DFT results

Compound  Symmetry  System  Theory  Remark  Result
ordered MoSe$_{0.25}$S$_{1.25}$Te$_{0.5}$  -  isolated sheet  LAK  doubtful  ionization potential 5.63 eV
CuAu-ordered Al$_{0.5}$Ga$_{0.5}$N  -  -  r2SCAN  -  Debye temperature derived from elastic moduli 745.5 K
L10 AuCu(110) slab  -  16.0-Å-thick slab  LDA  doubtful: it includes the strain energy of another functional's geometry  γ$_{surf}$ 1.63 J m-2
RbZn$_4$As$_3$  P4/mmm, #123  neutral arsenic vacancy (V$_{As}$) (4-fold site), 32 atoms per supercell  PBEsol  doubtful: the moment doesn't fit the electron count, so bands are partly filled on this k-mesh  total spin moment m$_s$ of the cell 0.683 Bohr magnetons; largest local spin magnetic moment μ$_{spin}$ 0.041 Bohr magnetons